First-principles data

With PET-OMat-S (machine-learned potential), we obtain for LuAl$_2$Si$_2$ (space group P$\bar{3}$m1) ((0001)-plane biaxial strain: -1.6%) a ΔE vs. the undeformed cell of 4.589 meV per atom and an avg. in-plane stress (+ = tension) of -2.389 GPa.